First-principles data

According to MACE-MPA-0 (machine-learned potential), CsLaO2 (P63/mmc) has a V/N of 21.7 Å³ per atom.
According to optB86b-vdW, tetragonal Sc2MgCAs (P4/mmm, No. 123) has a V/N of 16.8 Å³ per atom.